We ran PBE+D3(BJ) on a freestanding sheet of γ-indium(II) selenide (#160) (thickness 1 layer) and found that its energy of cleavage is 0.30 J m-2.